Computed values

[r2SCAN] orthorhombic HNaO (Pbcm): avg. Bader charge (Na) = 0.87 e, avg. Bader charge (O) = -1.38 e, avg. Bader charge (H) = 0.51 e
[r2SCAN] tetragonal AuCu2Zn (P4/mmm): avg. Bader charge (Cu) = 0.13 e, avg. Bader charge (Au) = -0.70 e, avg. Bader charge (Zn) = 0.44 e